Computed values

Q: What does ωB97M(2)//PBE0-D3(BJ) give for the gas-phase reaction MoCl4(NCMe)2 + SiH4 → MoHCl3(NCMe)2 + SiH3Cl (NCMe: acetonitrile) (remark: not checked against measurements)?
A: The 298 K reaction enthalpy is 28.5 kJ mol⁻¹.

Task: estimate the PBE0-D3(BJ)//ωB97X-D3(BJ) result for the oxidative addition reaction [Ir(acac)] + H2 → [IrH2(acac)] in the gas phase (acac: acetylacetonate) (remark: the same calculation in ωB97M-V missed its lab check on transition metals' reaction enthalpies).
Answer: ΔHr(T = 298 K) -194.0 kJ mol⁻¹

Q: What does PBE0-D3(BJ)//ωB97X-D3(BJ) give for the gas-phase addition WOF4 + CH3OH → W(CH3O)(OH)F4 (remark: not checked against measurements)?
A: The ΔHr(T = 298 K) is -55.7 kJ mol⁻¹.

Q: What does r2SCAN-D4//PBE0-D3(BJ) give for the gas-phase reaction Ir(thd)(C2H4)2 + H2 → IrH(C2H4)2 + Hthd (thd: 2,2,6,6-tetramethyl-3,5-heptanedionato) (remark: not checked against measurements)?
A: The 298 K reaction enthalpy is 138.2 kJ mol⁻¹.